Simulation summary

Hf(NEt2)4 adsorbed on bare Cu(111), coverage 0.67 per nm², intact / r²SCAN+rVV10 / closest bonding distance of adsorbate H to surface Cu 2.00 angstrom / largest C-H bond length change, adsorbed minus free molecule 0.030 angstrom / largest Hf-N bond length change, adsorbed minus free molecule 0.023 angstrom / largest C-N bond length change, adsorbed minus free molecule -0.017 angstrom